Simulation summary

Task: estimate the HSE06 on r2SCAN geometries result for an O atom (bonded to 1 In, 1 Ga and 1 Zn at 1.86 to 2.10 Å) in underdense amorphous InGaZnO4 of density 5.24 g/cm³ (defect-free, quenched sample 5) (remark: such values missed their lab check; a learned potential made the glass).
Answer: ¹⁷O NMR quadrupolar coupling parameter C_Q 5.95 MHz